We ran r2SCAN+rVV10 on Gd in place of Hf paired with a vacancy of O at the 180° domain wall on (100) in polar orthorhombic (Pca21) Hf0.5Zr0.5O2 (with the tetragonal pattern reversed and the polar layers in register, cations ordered in planes that alternate along c, charge +1, defect at (0, 0, 0) and (0.25, -0.25, 0.25) of the non-polar parent's cell, 3-fold O site, one defect per 51 Å² of wall, wall moving with oxygen crossing the cation plane) (remark: not checked against measurements; the wall slides freely from some places; a well on the path isn't counted; uncorrected for its images' field, which can attract the wall) and found that its highest overall climb for the wall to pass the defect (easier direction) is 1.439 eV and its highest overall climb for the wall to pass the defect (harder direction) is 1.469 eV.